## 0.25 ML O(fcc)/Ir(111)-(2×2), Cl atom (bonded to Ir of the surface) of reacted WCl6 (split into Cl5W (on Ir and O) and Cl (on Ir)), surface concentration Γ = 0.98 nm⁻²
r2SCAN+rVV10 results
remark: other products may be lower
d(Cl–Ir_surf): 2.30 Å
height along the surface normal, measured from the adsorbate-free slab's topmost heavy atom: 1.1 Å

## SiC* -> C* + Si* on Al-terminated Al3Ta(110)
RPBE//rev-vdW-DF2 results
activation energy (Ea) relative to the adsorbed reactant state: 1.29 eV

## reaction Ru(EtCp)2(g) + CH3OH(g) → Ru(s) + 2 EtCpH(g) + HCHO(g), EtCpH: 1-ethylcyclopentadiene
RPBE//rev-vdW-DF2 results
remark: this method missed its lab check, putting depositions too far uphill
ΔE_elec of reaction: 0.98 eV
free energy of reaction, ΔGr, at 200 °C and a partial pressure of 1 bar for each gas: -0.11 eV
free energy of reaction, ΔGr, at 300 °C and a partial pressure of 1 bar for each gas: -0.30 eV
free energy of reaction, ΔGr, at 400 °C and a partial pressure of 1 bar for each gas: -0.49 eV

## a-In–Ga–Zn–O with cation ratio In:Ga:Zn = 2:1:1, In atom (bonded to 5 O; 3.02 Å from the defect) at interstitial H (charge +1; as a hydroxyl; nearest metals Ga at 2.5 Å, Zn at 2.6 Å, In at 2.7 Å, Zn at 2.8 Å and In at 3.0 Å)
LAK on r2SCAN geometries results
remark: such values missed their lab check, which had only other elements; a learned potential made the glass; includes a lasting rearrangement of the glass
¹¹⁵In quadrupole coupling C_Q (eQV_zz/h): 199 MHz